Calculated properties

We ran r2SCAN+rVV10 on Na2Ba4C12H7 [P-6m2] and found that its formation energy per atom is -0.28 eV per atom.
When VReSi4 [P6422] is calculated with r2SCAN, the formation energy per atom is -0.40 eV per atom.